First-principles data

formula, space group, method, result
monoclinic C₁₀H₁₆Cl₅Cu₃N₄Se₂, "C2/c, monoclinic", r2SCAN+rVV10, shortest H–C bond length 1.07 angstrom; shortest N–C bond length 1.35 angstrom; shortest C–Se bond length 1.88 angstrom; shortest Cu–Cl bond length 2.13 angstrom
monoclinic Y₃NiPt₂, "P2₁/m, monoclinic", r²SCAN, shortest Ni–Pt bond length 2.69 angstrom; shortest Y–Pt bond length 2.86 angstrom
orthorhombic VMnRuPt, "Pmmm, orthorhombic", r²SCAN, shortest Mn–Pt bond length 2.62 angstrom; shortest V–Ru bond length 2.62 angstrom
monoclinic scandium oxyfluoride, "P2₁/c, monoclinic", r²SCAN, shortest Sc–O bond length 2.07 angstrom; shortest Sc–F bond length 2.13 angstrom
orthorhombic Ca₇IrN₆, "Ibam, orthorhombic", r²SCAN, shortest Ir–N bond length 1.99 angstrom; shortest Ca–N bond length 2.33 angstrom
rock-salt SrTe, Fm-3m, r2SCAN+rVV10, shortest Sr–Te bond length 3.33 angstrom
monoclinic Cs₂RbSn₂F₇, "C2/m, monoclinic", r²SCAN, shortest Sn–F bond length 2.06 angstrom; shortest Cs–F bond length 2.86 angstrom; shortest Rb–F bond length 3.09 angstrom
rhombohedral AgGa₂Al, "R3m, rhombohedral", r²SCAN, shortest Ga–Al bond length 2.74 angstrom; shortest Ag–Ga bond length 2.79 angstrom
CoPtN, R-3m, r²SCAN, shortest N–N bond length 1.35 angstrom; shortest Co–N bond length 1.84 angstrom; shortest Co–Pt bond length 2.66 angstrom
tetragonal La₃GaO, "P4/mmm, tetragonal", r²SCAN, shortest La–O bond length 2.43 angstrom; shortest La–Ga bond length 3.22 angstrom
orthorhombic Sr₄Ga₃Sn, "Pmm2, orthorhombic", r²SCAN, shortest Ga–Ga bond length 2.60 angstrom; shortest Ga–Sn bond length 2.80 angstrom; shortest Sr–Ga bond length 3.34 angstrom; shortest Sr–Sn bond length 3.41 angstrom
monoclinic Cs₂TiBr₄F₂, "C2/m, monoclinic", r2SCAN+rVV10, shortest Ti–F bond length 1.83 angstrom; shortest Ti–Br bond length 2.54 angstrom; shortest Cs–F bond length 3.07 angstrom
monoclinic C₁₃H₉ClFNO, "Cc, monoclinic", r2SCAN+rVV10, shortest H–N bond length 1.02 angstrom; shortest C–H bond length 1.08 angstrom; shortest C–O bond length 1.23 angstrom; shortest C–F bond length 1.35 angstrom; shortest C–C bond length 1.38 angstrom; shortest C–Cl bond length 1.73 angstrom
tetragonal Ta₃Fe₂, "P4/mmm, tetragonal", r²SCAN, shortest Ta–Fe bond length 2.65 angstrom; shortest Ta–Ta bond length 2.87 angstrom
hexagonal Y₅Ir₃, "P6₃/mcm, hexagonal", r²SCAN, shortest Y–Ir bond length 2.85 angstrom
orthorhombic MgCuAl₃, "Pnma, orthorhombic", r²SCAN, shortest Cu–Al bond length 2.41 angstrom; shortest Mg–Cu bond length 2.78 angstrom
monoclinic MnSnSe₄, "C2/m, monoclinic", r2SCAN+rVV10, shortest Mn–Se bond length 2.52 angstrom; shortest Sn–Se bond length 2.68 angstrom
orthorhombic Ca₃Pt₂In, "Immm, orthorhombic", r²SCAN, shortest Ca–Pt bond length 2.88 angstrom; shortest Pt–In bond length 2.98 angstrom
orthorhombic CsRbPdI₄, "Pmmm, orthorhombic", r2SCAN+rVV10, shortest Pd–I bond length 2.64 angstrom; shortest Rb–I bond length 3.73 angstrom; shortest Cs–I bond length 3.84 angstrom
cubic La₂CuIn, "Fm3̄m, cubic", r²SCAN, shortest La–Cu bond length 3.33 angstrom; shortest La–In bond length 3.33 angstrom
Cr4Al13Si4, F-43m, r²SCAN, shortest Cr–Si bond length 2.37 angstrom; shortest Al–Si bond length 2.39 angstrom; shortest Cr–Al bond length 2.45 angstrom
monoclinic Ti₈Ir₂Ga, "C2/m, monoclinic", r²SCAN, shortest Ti–Ti bond length 2.65 angstrom; shortest Ti–Ir bond length 2.66 angstrom; shortest Ti–Ga bond length 2.74 angstrom
rhombohedral Sc₄RhPdCu₂, "R3̄m, rhombohedral", r²SCAN, shortest Sc–Cu bond length 2.76 angstrom; shortest Sc–Rh bond length 2.77 angstrom; shortest Sc–Pd bond length 2.83 angstrom
monoclinic Rb₈ZrMo₆O₂₄, "C2/m, monoclinic", r²SCAN, shortest Mo–O bond length 1.74 angstrom; shortest Zr–O bond length 2.09 angstrom; shortest Rb–O bond length 2.75 angstrom
tetragonal SrNiIrP₂, "I4̄m2, tetragonal", r²SCAN, shortest Ir–P bond length 2.30 angstrom; shortest Ni–P bond length 2.30 angstrom; shortest Sr–P bond length 3.25 angstrom
C10H16O10Zn, P-1, r2SCAN+rVV10, shortest H–O bond length 0.98 angstrom; shortest H–C bond length 1.08 angstrom; shortest C–O bond length 1.26 angstrom; shortest Zn–O bond length 2.05 angstrom
cubic HfCoSn, "F4̄3m, cubic", r²SCAN, shortest Co–Sn bond length 2.65 angstrom; shortest Hf–Co bond length 2.65 angstrom
Ca2RhGe2, P4/mbm, r²SCAN, shortest Ge–Ge bond length 2.56 angstrom; shortest Rh–Ge bond length 2.61 angstrom; shortest Ca–Ge bond length 2.90 angstrom
Y6AgAl3, P21/m, r²SCAN, shortest Y–Ag bond length 2.95 angstrom; shortest Y–Al bond length 3.01 angstrom
NdAgAs2, Pnma, r²SCAN, shortest As–As bond length 2.58 angstrom; shortest Ag–As bond length 2.76 angstrom; shortest Nd–As bond length 3.03 angstrom
monoclinic Na₃Ca₂TaO₆, "C2/m, monoclinic", r²SCAN, shortest Ta–O bond length 2.01 angstrom; shortest Ca–O bond length 2.32 angstrom; shortest Na–O bond length 2.37 angstrom
hexagonal TiCuSi, "P6̄2m, hexagonal", r²SCAN, shortest Cu–Si bond length 2.37 angstrom; shortest Ti–Si bond length 2.61 angstrom